Simulation summary

Calculations on intact adsorbed Si2Cl6 on clean anatase-TiO2(101) slab (coverage 0.86 × 10¹⁴ cm⁻²) with r2SCAN on r2SCAN+rVV10 geometries (remark: at best metastable, as a reacted form is lower) yield an adsorbate-induced vacuum level shift relative to the adsorbate-free surface of -0.29 eV.